{"compound": "ZnCdHg2S3Se", "space_group": "Pm", "method": "SevenNet-l3i5 (machine-learned potential)", "formation energy per atom [eV per atom]": -0.42}
{"compound": "Ti2PS2", "space_group": "R-3m", "system": "two-dimensional crystal, 1-layer-thick film", "method": "DFT (r2SCAN)", "remark": "doubtful: it includes the strain energy of another functional's geometry", "formation energy per atom [eV per atom]": -1.39}
{"compound": "YNbN2", "space_group": "Pnma", "method": "OFR2", "remark": "doubtful: it includes the strain energy of another functional's geometry", "formation energy per atom [eV per atom]": -1.67}
{"compound": "Ba4CuAgAu2O8", "space_group": "I4/mmm", "method": "DFT-LDA", "remark": "doubtful: it includes the strain energy of another functional's geometry", "formation energy per atom [eV per atom]": -1.80}
{"compound": "Y3NiGa3Si2", "space_group": "P-62m", "method": "DFT (PBEsol)", "formation energy per atom [eV per atom]": -0.75}
{"compound": "Ir3RhP8", "space_group": "P1", "method": "DFT (PBEsol)", "formation energy per atom [eV per atom]": -0.78}
{"compound": "Ti3GaN", "space_group": "P4/mbm", "method": "SG4", "remark": "doubtful: it includes the strain energy of another functional's geometry", "formation energy per atom [eV per atom]": -1.09}
{"compound": "Cr2AlC", "space_group": "R3m", "method": "DFT (PBEsol)", "formation energy per atom [eV per atom]": -0.22}
{"compound": "Hf2FeCu", "space_group": "Fm-3m", "method": "DFT (r2SCAN)", "formation energy per atom [eV per atom]": -0.12}
{"compound": "Cd2Hg3Te5", "space_group": "Imm2", "method": "DFT (PBEsol)", "formation energy per atom [eV per atom]": -0.24}
{"compound": "CaSc4Ga5", "space_group": "P4/mmm", "method": "r2SCAN+D3(BJ)-ATM+SOC", "formation energy per atom [eV per atom]": -0.63}
{"compound": "Y4HfC3N2", "space_group": "Cm", "method": "DFT (PBEsol)", "formation energy per atom [eV per atom]": -0.90}